First-principles data

1. AlCoRuZr (space group F-43m), lattice fixed to that of ZrRuCoGa: DFT (r2SCAN) mean NN distance 2.661 Å, average nearest-neighbor distance at the 8-coordinate Al site 2.661 Å